Task: estimate the HSE06+D3(BJ) result for a neutral Se vacancy in Nb2Pt3S8Se2 (space group P-3m1) (45-atom cell, from the pure elements) (remark: doubtful: it includes the strain energy of another functional's geometry).
Answer: formation energy 1.79 eV

Q: What does LDA give for TaVIrCo2 (space group No. 65)?
A: The density of states within about 0.4 eV of the Fermi level is 0.946 states/eV per atom.

Q: What does r²SCAN give for the Ta5Mo (1 0 0) surface (space group No. 12) (19.6 Å thick film)?
A: The surface energy is 2.74 J/m².

Q: What does r²SCAN give for the TaFeB (10-10) surface (space group No. 189) (10.2 Å thick film)?
A: The density of states within about 0.2 eV of the Fermi level is 0.492 states/eV per atom, the spin polarisation near the Fermi level is 21.56 % and the largest spin moment on one atom is 1.928 μB.

Task: estimate the optB86b-vdW result for a sheet of NiSe (space group R-3m) (1 layer).
Answer: density of states within about 0.2 eV of the Fermi level 0.820 states/eV per atom

Q: What does HSE06 give for the (11-20) surface of Mn2SnF6 (space group P-31m) (5.5 Å film)?
A: The electron affinity is 2.13 eV.

Task: estimate the PBEsol result for HfFeIr2Co2Ga2 (space group No. 115).
Answer: density of states within about 0.4 eV of the Fermi level 0.533 states/eV per atom, spin polarisation near the Fermi level -36.19 % and largest spin moment on one atom 2.713 μB

Q: What does r²SCAN give for TiTaIr2 (space group P4/mmm)?
A: The formation energy is -0.80 eV per atom.

Task: estimate the r2SCAN+D3(BJ) result for HfZrSSe3 (space group No. 8).
Answer: calculated band gap 0.76 eV

Q: What does LDA give for a sheet of AuF2 (space group Cmce) (2 layers) (remark: doubtful: the k-mesh, or the interpolation on it, may be too coarse)?
A: The density of states within about 0.2 eV of the Fermi level is 0.394 states/eV per atom.

Q: What does optB88-vdW give for VW8 (space group No. 139)?
A: The calculated band gap is 0.00 eV.

Task: estimate the r2SCAN+SOC result for Cd substituting for Ag in PtAg3 (space group Pm-3m) (1 in 24) (remark: doubtful: the k-mesh, or the interpolation on it, may be too coarse).
Answer: density of states within about 0.4 eV of the Fermi level 0.287 states/eV per atom

Q: What does PET-MAD-S 1.6 (machine-learned potential) give for the (100) surface of BaNiGe (space group Pnma) (5.9 Å film)?
A: The surface energy is 0.58 J/m².

Q: What does r²SCAN give for As_{Sn} (site 2 of 2) in Cu5AuSn2 (space group No. 38) (As doping level: 25%)?
A: The density of states within about 0.4 eV of the Fermi level is 0.272 states/eV per atom.

Q: What does r²SCAN give for a sheet of AlSe?
A: The calculated band gap is 2.39 eV.

Q: What does PBEsol give for the YMnFeGe2 (1 0 0) surface (space group No. 119) (3.9 Å thick film)?
A: The surface energy is 1.80 J/m².